Al3RhTb2 [R-3m] by phonons alone in r2SCAN, at 300 K → electron mean free path λ at 300 K (r2SCAN) 6.1 nm
Mn13Ge2 [C2/m], double counting: fixed, bands: r2scan, kelvin: 600, wavelength: 5000 by r2SCAN+DMFT at 600 K with a fixed double counting, paramagnetic, from the conductivity under 0.5 eV → DMFT plasma energy from the partial conductivity sum rule with a cutoff of 0.5 eV 3.75 eV